hexagonal CdCu₆Si [P-6m2, no. 187] by AM05 -> density of states within about 0.2 eV of the Fermi energy 0.311 states/eV per atom
tetragonal ZnPbP₂ [I-42d, no. 122] by DFT (PBEsol) -> softest optical mode frequency at q = 0 (negative if unstable) 59.14 1/cm
monoclinic AgGaSe₂O₈ [C2/m, no. 12], -2% equibiaxial strain in (001) by DFT (r2SCAN) -> average volume per atom 13.0 Å^3/atom
VTaNbC3 [P4mm] by r2SCAN+rVV10 -> average volume per atom 10.6 Å^3/atom
tetragonal MgCu₂HfTe₄ [I-42m, no. 121] by hybrid DFT (HSE06) -> average volume per atom 30.3 Å^3/atom
CdInAlO4 [Imma] by hybrid DFT (HSE06) -> theoretical E_gap 3.06 eV
monoclinic SiCl₄ [C2/c, no. 15], at a pressure of 3 GPa by r2SCAN+D3(BJ) -> a-axis lattice constant 10.72 angstrom, b 4.921 angstrom, lattice parameter c 9.715 angstrom, density 2.469 g/cc, mean nearest-neighbour (NN) spacing 2.013 angstrom, average nearest-neighbor distance at the 4-coordinate Si site 2.013 angstrom; vs lab value: SiCl4 (phase not stated) at ambient pressure: density = 1.9 g/cm³ (176 K, solid)
tetragonal ordered CuIn₀.₅Al₀.₅S₂ [I-42m, no. 121] by DFT (r2SCAN) (remark: without LO-TO splitting) -> highest-frequency Γ mode without LO–TO splitting 452 1/cm
hexagonal MoS₃ [P6₃, no. 173] by hybrid DFT (HSE06) -> softest optical mode frequency at q = 0 (negative if unstable) 53.44 1/cm
InMnSn [P4/nmm] by DFT (LDA) -> average volume per atom 19.2 Å^3/atom
rhombohedral Ba₂OsBiO₆ [R-3, no. 148] by MACE-MPA-0 (machine-learned potential) (remark: not the ground state) -> average volume per atom 15.9 Å^3/atom
trigonal Sn₂Ge₃C [P3m1, no. 156], +2.4% equibiaxial strain in (10-10) by MACE-MPA-0 (machine-learned potential) -> softest optical mode frequency at q = 0 (negative if unstable) 43.81 1/cm
tetragonal TaIrRhZn [I-4m2, no. 119], -0.75% axial strain in the [001] direction by hybrid DFT (HSE06) -> softest optical mode frequency at q = 0 (negative if unstable) 136.9 1/cm
tetragonal Tl₂SrSnTe₄ [I-42m, no. 121] by DFT (r2SCAN) (remark: doubtful) -> electron band mass 0.47 m₀
CuAu-ordered CuInS₂, +0.5% equibiaxial strain in (001) by DFT (r2SCAN) -> softest optical mode frequency at q = 0 (negative if unstable) 66.37 1/cm
orthorhombic CdPtAgAu₅ [Immm, no. 71] by DFT (PBEsol) -> E_form -0.07 eV atom⁻¹